Computed values

## V3Mn2Co in P4/mmm, (110) surface, 8.1 Å film
optPBE-vdW results
remark: doubtful: it includes the strain energy of another functional's geometry
surface energy per unit area: 2.73 J/m2